Computed values

Within r2SCAN meta-GGA, BiSb3S4O4 [Amm2] (remark: doubtful: the cell and its end members may not have kept one structure) is found to have a mixing energy relative to BiSO and SbSO in the I4/mmm structure of -7.285 meV per atom.